{"compound": "Ta4SbC2As", "space_group": "P-6m2", "method": "PBEsol", "DOS within ~0.2 eV of E_F [states/eV per atom]": 0.387, "Hill shear modulus [GPa]": 111.4, "E_Hill [GPa]": 284.9, "elastic constant C11 [GPa]": 337.1, "elastic constant C12 [GPa]": 113.9, "elastic constant C13 [GPa]": 172.2}
{"compound": "TaW2MoAs4", "space_group": "Pmm2", "method": "vdW-DF2", "DOS within ~0.2 eV of E_F [states/eV per atom]": 0.644}
{"compound": "LiCu2BiS4", "space_group": "I-42m", "system": "+1.5% biaxial strain in (001), no Poisson relaxation", "method": "LDA", "DOS within ~0.2 eV of E_F [states/eV per atom]": 0.477}
{"compound": "W3Al", "space_group": "Pm-3n", "method": "TM", "DOS within ~0.2 eV of E_F [states/eV per atom]": 0.407}
{"compound": "SrGaN", "space_group": "P4/nmm", "system": "under uniaxial strain of -3% in the [100] direction", "method": "HSE06", "DOS within ~0.2 eV of E_F [states/eV per atom]": 0.150, "strain energy E_s [meV/atom]": 5.875, "uniaxial stress σ (positive in tension) [GPa]": -3.414}
{"compound": "Ru2Al3", "space_group": "I4/mmm", "system": "-3% biaxial strain in the (110) plane", "method": "HSE06", "DOS within ~0.2 eV of E_F [states/eV per atom]": 0.176, "strain energy E_s [meV/atom]": 33.58, "average in-plane stress (tensile positive) [GPa]": -14.38}
{"compound": "Y3InO", "space_group": "Pm-3m", "method": "PBEsol", "DOS within ~0.2 eV of E_F [states/eV per atom]": 0.552, "Hill shear modulus [GPa]": 52.94, "E_Hill [GPa]": 132.7, "elastic constant C11 [GPa]": 160.8, "elastic constant C12 [GPa]": 54.22, "elastic constant C44 [GPa]": 52.70}
{"compound": "Ni3Zn3Si", "space_group": "R-3m", "method": "PBEsol", "remark": "doubtful", "DOS within ~0.2 eV of E_F [states/eV per atom]": 0.495}
{"compound": "LuIr", "space_group": "P63/mmc", "system": "-2.4% uniaxial strain along [0001]", "method": "AM05", "DOS within ~0.2 eV of E_F [states/eV per atom]": 0.947, "average band velocity magnitude at E_F [10⁵ m/s]": 4.159, "uniaxial stress σ (positive in tension) [GPa]": -3.165}
{"compound": "TaW2Cr", "space_group": "Imm2", "method": "PBEsol", "DOS within ~0.2 eV of E_F [states/eV per atom]": 0.429, "average band velocity magnitude at E_F [10⁵ m/s]": 6.666, "Hill shear modulus [GPa]": 120.8, "E_Hill [GPa]": 316.2, "Poisson's ratio (Voigt–Reuss–Hill average)": 0.309, "longitudinal acoustic velocity (polycrystalline average) [km s⁻¹]": 5.142}
{"compound": "Ti4ZnInO2", "space_group": "P-6m2", "system": "+2.4% biaxial strain in the (10-10) plane", "method": "HISS", "DOS within ~0.2 eV of E_F [states/eV per atom]": 0.485, "strain energy E_s [meV/atom]": 15.64, "average in-plane stress (tensile positive) [GPa]": 7.394}
{"compound": "TiVSi", "space_group": "P4/nmm", "system": "under uniaxial strain of +1% in the [100] direction", "method": "PBEsol", "DOS within ~0.2 eV of E_F [states/eV per atom]": 0.516, "strain energy E_s [meV/atom]": -0.136, "uniaxial stress σ (positive in tension) [GPa]": -0.319}
{"compound": "TiAu5", "space_group": "Cmmm", "method": "PBEsol+SOC", "DOS within ~0.2 eV of E_F [states/eV per atom]": 0.762, "maximum local spin moment [Bohr magnetons]": 0.407, "max. abs. orbital moment on a single atom [Bohr magnetons]": 0.013}
{"compound": "CaLaIr", "space_group": "I4mm", "system": "on the lattice of CaLaNi", "method": "HISS+SOC", "remark": "doubtful", "DOS within ~0.2 eV of E_F [states/eV per atom]": 0.526, "average band velocity magnitude at E_F [10⁵ m/s]": 2.089}
{"compound": "BePb2SSe2", "space_group": "P-3m1", "method": "r2SCAN", "DOS within ~0.2 eV of E_F [states/eV per atom]": 0.039}
{"compound": "TiZrTaSe6", "space_group": "P3m1", "system": "+1.5% biaxial strain parallel to (0001)", "method": "r2SCAN+rVV10", "DOS within ~0.2 eV of E_F [states/eV per atom]": 0.379, "strain energy E_s [meV/atom]": 4.578, "average in-plane stress (tensile positive) [GPa]": 2.086}